AgPtY2 (Fm-3m); r2SCAN; net moment: 0.00 μB/atom
YLaS2 (R-3m); r2SCAN; volume: 23.2 Å³/atom
BiCs3Br6 (P21/c); r2SCAN+rVV10; net moment: 0.00 μB/atom
RaAsS3 (R-3m); r2SCAN+rVV10; volume: 27.5 Å³/atom
NaAcPo2 (P-3m1); HSE06; theoretical band gap: 2.04 eV
WMg3N4 (Fmm2); HSE06; theoretical least direct gap: 2.37 eV; theoretical band gap with spin-orbit coupling: 2.18 eV
Ga2BaCl4 (P4/mmm); r2SCAN; least direct gap in r2SCAN, from whose bands the model starts: 2.13 eV
SiCH2Br2 (Cc); HSE06; theoretical least direct gap: 6.02 eV
TiZnHo2O6 (P21/m); r2SCAN; energy of formation: -3.32 eV/atom
Hg2SrF6 (I4/mmm); r2SCAN; energy of formation: -2.48 eV/atom
TiNbRu2 (Fm-3m); r2SCAN; energy of formation: -0.53 eV/atom
Sr4GeS5 (P21/m); r2SCAN+rVV10; density-of-states mass of the electrons: 2.23 mₑ; electron mass in the lightest direction: 0.12 mₑ; electrons' distance to the next band at their edge: 1.09 eV; density-of-states mass of the holes: 2.15 mₑ; hole mass in the lightest direction: 0.19 mₑ; holes' distance to the next band at their edge: 1.30 eV